Calculated properties

rhombohedral Mg₄Zn₂In [R-3m] | hybrid DFT (HSE06) | computed E_gap 0.00 eV
LuCo2Ge2 [I4/mmm] | hybrid DFT (HSE06) | volume 15.0 Å³/atom
hexagonal CdAg₃ [P-6m2] | DFT-LDA (remark: doubtful) | mean magnitude of the group velocity on the Fermi surface 11.68 10⁵ m/s
rhombohedral BaSnTe₂ [R-3m] | hybrid DFT (HSE06) | computed E_gap 1.81 eV
monoclinic BaAgBiTe₃ [P2₁/m], constrained to the BaAgBiSe₃ lattice | r2SCANh | computed min. direct gap 1.833 eV
Mg2LaAs2 [P-3m1] | DFT (PBEsol) | E_form -0.95 eV atom⁻¹
hexagonal Ta₃RuN₄ [P-6m2] | DFT (PBEsol) | density of electronic states g(E) within roughly 0.2 eV on either side of the Fermi level 0.466 states/eV per atom
monoclinic ZrTiNb₂N₂ [Pm] | PET-OMat-S (machine-learned potential) | E_form -1.11 eV atom⁻¹